First-principles data

GaAl2As3 (space group Imm2), at 4.5 GPa; PBEsol; low-frequency dielectric constant 12.0
Sr<sub>2</sub>HfSnO<sub>6</sub> (space group Fm-3m, cubic), P = 3 GPa; r2SCAN; calculated lowest direct band-gap energy E<sub>dir</sub> 5.049 eV
Hf<sub>3</sub>TiCN<sub>3</sub> (space group P4mm, tetragonal); rSCAN (remark: doubtful: it includes the strain energy of another functional's geometry); heat of formation -1.81 eV/atom
GeSi<sub>7</sub> (space group Pmm2, orthorhombic), [100]–[010] shear strain: +4.5%; Tersoff (force field) (remark: without LO-TO splitting); top zone-centre optical mode 533 cm^-1
Sr<sub>2</sub>SiCO<sub>6</sub> (space group R32, rhombohedral), +3% (0001) biaxial strain; PBE; lattice parameter a 5.640 Å; c lattice constant 17.54 Å; crystal density 3.211 g cm⁻³; ⟨d<sub>NN</sub>⟩ 1.661 Å; minimum first-shell distance around Sr 2.525 Å; maximum first-shell bond length around strontium 2.649 Å
InAlSb2 (space group P3m1); GW (G0W0@PBE); calculated band gap 0.73 eV
Hf<sub>2</sub>ZrTiO<sub>8</sub> (space group C222, orthorhombic); HSE03; calculated band gap 4.28 eV
HfMoN<sub>2</sub> (space group Pnnm, orthorhombic); PBEsol; cell volume per atom 10.7 Å³ per atom
HfTiN<sub>2</sub> (space group P-6m2, hexagonal), +2% [1-100] uniaxial strain; PW91; DOS near E<sub>F</sub> (about ±0.2 eV) 0.264 states/eV per atom
InGaSeTe (space group P3m1); PBEsol; cell volume per atom 30.1 Å³ per atom
La<sub>4</sub>Y<sub>2</sub>O<sub>9</sub> (space group C2/m, monoclinic), -0.75% (001) biaxial strain; PET-OMat-S (machine-learned potential); elastic strain energy 1.312 meV per atom; average in-plane stress (tensile positive) -1.778 GPa
AgZn<sub>3</sub>SbO<sub>6</sub> (space group R-3c, rhombohedral); PW91; calculated band gap 0.53 eV